Q: What does PBEsol ΔSCF on HSE06 geometries give for a Si atom (bonded to 4 O at 1.59 to 1.66 Å; 0.4 Å into the amorphous SiO2 from the interface) in a stack of amorphous SiO2 on β-Ga2O3(-201) (remark: atoms' shifts narrowly missed their lab check; one small model of the interface; the frozen core made Si's shifts 12% too large in test molecules)?
A: The core-level Si 2p binding-energy shift (relative to the mean line inside the amorphous SiO2) is -0.48 eV, the initial-state part of the Si 2p shift (relative to the mean line inside the amorphous SiO2) is -0.16 eV and the final-state (screening) part of the Si 2p shift (relative to the mean line inside the amorphous SiO2) is -0.32 eV.

Task: estimate the B2GP-PLYP-D3(BJ)//ωB97X-D3(BJ) result for WClBr₃⁻ formation by electron attachment to gas-phase WClBr₄ with loss of a neutral bromine atom (remark: not checked against measurements).
Answer: thermochemical threshold energy at 0 K 0.12 eV

Task: estimate the a mean-field microkinetic model on r2SCAN+rVV10//rev-vdW-DF2 (worse than guessing on published processes) result for the Rh(acac)(cod)/NH₃ thermal ALD process for Rh on Rh(111) (doses: 10 Pa for 2 s then 100 Pa for 10 s, with 5 s purges, acac: acetylacetonate, cod: 1,5-cyclooctadiene) (remark: this model missed its lab check; the model has no sink for the precursor's carbon, so any that stays limits growth; the slab's lower magnetic state isn't used; self-limited growth, with solid C favoured).
Answer: net Rh growth per cycle (400 °C) 1.3 atoms/nm²

Q: What does RPBE//rev-vdW-DF2 give for the decomposition of Ir(CH₂CHCH)* to Ir* + CH₂CHCH* over silicon-terminated IrSi(011) (indexed with b < a < c) (remark: the surface itself rearranges)?
A: The activation barrier from the adsorbed reactant is 1.12 eV.